Simulation summary

With PET-OMat-S (machine-learned potential), we obtain for Sn2Pb3Se2Te3 in R3m, #160 a volume per atom of 32.3 Å3/atom.

Calculations on Pb5S3Se2 in R-3m, #166 (-1.5% axial strain in the [0001] direction) with GGA-PBEsol yield a volume per atom of 26.6 Å3/atom.

Calculations on La2ZnO4 in I4/mmm, #139 with HSE yield a volume per atom of 14.6 Å3/atom.

With rVV10, we obtain for SnGeO2 in P4/nmm, #129 (+1% axial strain in the [100] direction) a volume per atom of 16.8 Å3/atom.